According to LC-ωPBE-D3(BJ)/SMD//B3LYP-D4 with no outer waters and a literature proton hydration energy, the dissociation of aqueous [Pd(NH3)2(H2O)2]²⁺ into [Pd(NH3)2(OH)(H2O)]⁺ and H⁺ (remark: the same calculation in ωB97M-V/SMD missed its lab check; the method's mean absolute error on like measurements is 4.1 log units) has a dissociation constant (pKa, 25 °C) of 5.6.
According to r²SCAN on r²SCAN+rVV10 geometries, reacted hexafluoroacetylacetone (enol) (turned into C5H3F6O2 (with H from the slab, on Si)) on Si(100)-(2×1), with one H on each dimer atom (coverage 0.85 per nm²) (remark: other products may be lower) has a vacuum level with the adsorbate relative to that of the adsorbate-free surface of 0.76 eV.
According to RPBE//PBE0-D3(BJ), the gas-phase reaction AlH2(dmap) → AlH2 + dmap (dmap: 1-dimethylamino-2-propoxide) (remark: not checked against measurements) has a heat of reaction, ΔH, at 298 K of 460.7 kJ/mol.
According to CCSD(T)//ωB97X-D3(BJ), the gas-phase proton-transfer reaction SiF4 + N2H4 → SiF3NHNH2 + HF has a reaction enthalpy ΔHr (298 K) of 71.8 kJ/mol.
According to ωB97M-V//ωB97X-D3(BJ), the reaction IrH(PF3)4(g) + e⁻ → IrH(PF3)3⁺(g) + PF3⁻(g) + e⁻ (remark: not checked against measurements) has a thermochemical threshold at 0 K of 10.47 eV.
At the HSE06 level, an As-for-Si substitution next to a N-for-O substitution in quartz (silicon(IV) oxide) in No. 154 (lowest-energy configuration for each charge state) (remark: not checked against measurements) shows a (+/0) CTL above the VBM of 1.57 eV, a pressure coefficient of ε(+1/0) − EV of 30 meV/GPa and a d[EC − ε(+1/0)]/dP of 75 meV/GPa.
At the rev-vdW-DF2//r²SCAN+rVV10 level, tetrakis(dimethylamido)hafnium adsorbed on a full inhibitor layer of 1,3-dimethylimidazol-2-ylidene (bound by IMe + H* → C5H9N2*; 0.8 per nm²) on amorphous HfO2 with 6.7 OH per nm² (1.19 nm² cell) (remark: not checked against measurements; crowded by its periodic images; one patch of a glass that a learned potential made) shows a non-dissociative adsorption energy (negative if bound) of -1.68 eV.
According to RPBE ΔSCF on r²SCAN+rVV10 geometries, a C atom (bonded to H and 2 C, and to Rh of the surface; one of 2 alike) of intact adsorbed thiophene on bare Rh(111) (coverage 1.01 per nm²) (remark: not checked against measurements; at best metastable, as a reacted form is lower) has a core-level C 1s binding-energy shift (relative to C bonded to H and 2 C in gaseous thiophene, after adding the adsorbate-free surface's work function) of -0.87 eV.